Simulation summary

Task: estimate the RPBE on rescaled PBEsol geometries result for the step (edge ∥ [011]) on the (100) surface (Al termination) of NiAl (Pm-3m, No. 221) (unreconstructed single-layer step, from vicinal (5 -1 1) with terrace width 10.1 Å, most stable edge termination in PBEsol at midpoint chemical potentials, its lowest-coordinated atom being 7-fold coordinated Al, deficient by 1 Al per period relative to the bulk and terraces) (remark: the same calculation in r2SCAN+rVV10 missed its lab check).
Answer: E_step per period (μ halfway between the pure-element limits) 143 meV, E_step per unit length (μ midway between the pure-element limits) 34.6 meV/Å, ledge energy per edge period in equilibrium with a pure nickel reservoir -502 meV and ledge energy per edge period in equilibrium with a pure aluminum reservoir 787 meV

Q: What does RPBE on rescaled PBEsol geometries give for the step along [1-12] on the (110) surface of Cu (Fm-3m) (unreconstructed, one layer high, from the vicinal (11 9 -1) surface with terraces 10.3 Å wide) (remark: the same calculation in r2SCAN+rVV10 missed its lab check)?
A: The energy to form one repeat length of step edge is 128 meV and the step energy per unit length is 28.4 meV/Å.

Q: What does LDA on rescaled PBEsol geometries give for the step along the [1-210] direction, of the type produced by an offcut toward (10-10), on the (10-11)-oriented surface of Ru (P6_3/mmc, No. 194) (monolayer-high step on the unreconstructed (20-21) vicinal surface, 8.5 Å wide terraces with closely spaced top two planes, PBEsol minimum-energy edge termination with 8-fold coordinated Ru as its least coordinated atom) (remark: the same calculation in r2SCAN+rVV10 missed its lab check; depends on the convention for the terraces' area, here their perpendicular projection)?
A: The energy to form one repeat length of step edge is 310 meV and the step energy per unit length is 116.0 meV/Å.

Q: What does r2SCAN+rVV10 on rescaled PBEsol geometries give for the [001] step on the (110) surface of W (Im-3m, No. 229) (one atomic layer in height, derived from (310) without reconstruction, steps separated by terraces of width 4.5 Å) (remark: this method missed its lab check)?
A: The energy to form one repeat length of step edge is 960 meV and the step energy per unit length is 303.0 meV/Å.

Q: What does r2SCAN+rVV10 on rescaled PBEsol geometries give for the {100}-microfaceted close-packed step (A step) on the (111) surface of CoSi2 (fluorite structure, unreconstructed, terraces terminated by a complete Si-Co-Si trilayer, single-layer step, from vicinal (223) with terrace width 15.2 Å, third most stable edge termination in PBEsol at mid-range chemical potentials, lowest-coordinated atom 4-fold Co, Si deficit of 1 per period relative to bulk plus terraces) (remark: this method missed its lab check)?
A: The E_step per period (μ halfway between the pure-element limits) is 1566 meV, the E_step per unit length (μ midway between the pure-element limits) is 417.4 meV/Å, the ledge energy per edge period in equilibrium with a pure cobalt reservoir is 1242 meV and the ledge energy per edge period in equilibrium with a pure silicon reservoir is 1891 meV.

Q: What does r2SCAN+rVV10 on rescaled PBEsol geometries give for the step along [1-11] on the (110) surface of Ta (Im-3m) (unreconstructed, one layer high, from the vicinal (6 5 -1) surface with terraces 14.7 Å wide) (remark: this method missed its lab check; run without spin, though a magnetic state lies lower)?
A: The energy to form one repeat length of step edge is 546 meV and the step energy per unit length is 190.8 meV/Å.

Task: estimate the r2SCAN+rVV10 on rescaled PBEsol geometries result for the type A step edge (close-packed, square-microfaceted) on the nitrogen-terminated (111) face of TiN (Fm-3m, No. 225) (single-height unreconstructed steps separated by 4.3 Å terraces on (113), edge termination ranked second in stability by PBEsol at the centre of the chemical potential window, lowest coordination number 3 on Ti, 1.3 N atoms missing per period with respect to bulk and terraces) (remark: this method missed its lab check; run without spin, though a magnetic state lies lower; the unreconstructed terrace may be unstable against steps).
Answer: E_step per period (μ halfway between the pure-element limits) 214 meV, E_step per unit length (μ midway between the pure-element limits) 71.4 meV/Å, ledge energy per edge period in equilibrium with a pure titanium reservoir -2514 meV and ledge energy per edge period in equilibrium with a pure nitrogen reservoir 2941 meV

Task: estimate the LDA on rescaled PBEsol geometries result for the B step edge (close-packed, triangular microfacet) on the (111) face of NiSi2 (fluorite structure, unreconstructed, terrace ending in a whole Si-Ni-Si layer, one layer high, from the vicinal (331) surface with terraces 7.7 Å wide, third lowest-energy edge termination in PBEsol at midway chemical potentials, whose least coordinated atom is Si with 4 neighbours, with 1 more Si atom per period than the crystal and its terraces would have) (remark: the same calculation in r2SCAN+rVV10 missed its lab check).
Answer: E_step per period (μ halfway between the pure-element limits) 1016 meV, E_step per unit length (μ midway between the pure-element limits) 267.8 meV/Å, ledge energy per edge period in equilibrium with a pure nickel reservoir 1361 meV and ledge energy per edge period in equilibrium with a pure silicon reservoir 671 meV

Task: estimate the r2SCAN+rVV10 on rescaled PBEsol geometries result for the [1-10] step on the (110) surface of RuAl (Pm-3m, No. 221) (stepped (4 4 -1) surface, 11.9 Å terraces separated by unreconstructed monolayer-high steps, edge termination favored by PBEsol at the middle of the chemical potential range, least coordinated site Al with 7 neighbors, 0.5 Al atoms per period above the bulk-plus-terrace count) (remark: this method missed its lab check; not converged with the slab's thickness or the k-mesh).
Answer: E_step per period (μ halfway between the pure-element limits) 213 meV, E_step per unit length (μ midway between the pure-element limits) 50.4 meV/Å, ledge energy per edge period in equilibrium with a pure ruthenium reservoir 563 meV and ledge energy per edge period in equilibrium with a pure aluminum reservoir -138 meV

Q: What does r2SCAN+rVV10 on rescaled PBEsol geometries give for the [3-31] step on the (110) surface of MoSi2 (C11b structure, unreconstructed, one layer high, from the vicinal (3 2 -3) surface with terraces 5.6 Å wide) (remark: this method missed its lab check)?
A: The energy to form one repeat length of step edge is 1202 meV and the step energy per unit length is 153.5 meV/Å.

Q: What does LDA on rescaled PBEsol geometries give for the {100}-microfaceted close-packed step (A step) on the (111) surface of Ir (Fm-3m, No. 225) (one atomic layer in height, derived from (112) without reconstruction, steps separated by terraces of width 6.3 Å) (remark: the same calculation in r2SCAN+rVV10 missed its lab check)?
A: The energy to form one repeat length of step edge is 760 meV and the step energy per unit length is 280.9 meV/Å.